First-principles data

Task: estimate the DFT-HSE06 result for a single oxygen vacancy flanked by 2 N that substitute for 2 O, near the interface of amorphous Al₂O₃ on amorphous InGaZnO₄ (0.2 Å into the amorphous InGaZnO4 from interface 1) (remark: one site in one model; shallow levels aren't counted; includes a wider rearrangement of the stack).
Answer: stable charge state at the VBM of amorphous InGaZnO₄ 4 e and stable charge state at the CBM of amorphous InGaZnO₄ 0.00 e

Q: What does TASK give for V_O defect in the interface region of a-SiO₂ on a-InGaZnO₄ (1.2 Å into the amorphous InGaZnO4 from interface 2) (remark: one site in one model; shallow levels aren't counted; includes a wider rearrangement of the stack; a lower structure may be missing)?
A: The stable charge state at the VBM of amorphous InGaZnO₄ is 2 e and the stable charge state at the CBM of amorphous InGaZnO₄ is -2 e.